crystal & symmetry & functional & result \\
\hline
BaZnGeSe$_{4}$ & Ama2 & r2SCAN & high-frequency dielectric constant 5.50; frequency of the lowest-lying optic mode at the zone centre 33 1/cm; highest phonon frequency at Γ with the non-analytical term correction 303 1/cm; mean polar phonon frequency 103 1/cm \\
BBN & Cmc2$_{1}$ & HSEsol & high-frequency dielectric constant 5.11; frequency of the lowest-lying optic mode at the zone centre 25 1/cm; highest phonon frequency at Γ with the non-analytical term correction 915 1/cm \\